Simulation summary

crystal  case  method  remark  result
interfacial N at coincident Ir(111)/TiN(001)  one solute atom per 1.02 nm², matched at 16:11 surface cells, rotated by 4.3°, TiN strained by 3.6% and 0.3%  r2SCAN  not checked against measurements; an idealized interface, with no sites tried inside the TiN  segregation energy from an interstitial site in bulk Ir (negative if bound) (most stable site) -1.98 eV
MoOI4 adsorbed on Si-terminated tetragonal MoSi2(112)  -  detailed balance with unit sticking on rev-vdW-DF2  this method missed its lab check on binding energies; the surface itself rearranges; some starts fell apart, so it may be short-lived  log10 of the desorption rate constant in s⁻¹ (200 °C) -24.5; log10 of the desorption rate constant in s⁻¹ (300 °C) -17.0; log10 of the desorption rate constant in s⁻¹ (400 °C) -11.8
the gas-phase reaction B(NEt2)3 + NH3 → B(NH2)(NEt2)2 + HNEt2  -  ωB97M(2)//PBE0-D3(BJ)  not checked against measurements; the barrier from the reactants' complex may be much higher  activation enthalpy at 298 K (one step, from separated reactants) 123.7 kJ/mol
formation of the N2⁺/W(CO)5⁻ ion pair in electron collisions with free W(CO)5(N2) molecules  -  r²SCAN-D4//ωB97X-D3(BJ)  not checked against measurements  thermochemical threshold energy at 0 K 14.30 eV
Ir/1H-MoS2 monolayer with one upper-face S monovacancy (one Ir atom, no substrate)  at the transition state for passing through  r²SCAN+rVV10  -  deformation energy of the sheet 5.93 eV
vapor-phase SiCl2 insertion into a bond of SiH2Cl2 producing SiHCl2SiHCl2  -  ωB97X-D3(BJ)  -  reaction entropy at 298 K and 1 bar -167.2 J/(mol K); zero-point contribution to the reaction enthalpy 5.7 kJ/mol
amorphous form of La2Si2O7  -  HSE06 on r²SCAN+rVV10 cells  a learned potential made the glass  theoretical gap with tail states 6.01 eV
a-Al2O3 (7.2 OH/nm²)  reaction O-H* + SiHCl3 → O-SiCl3* + H2, 1.11 nm² cell  HSE06-D3(BJ)//r²SCAN+rVV10  r2SCAN+rVV10 missed its lab check on barriers; a higher saddle may lie on the way; one patch of a glass that a learned potential made; other bonds change too; the slab has a lower form  transition-state energy (relative to the separated reactants) -0.42 eV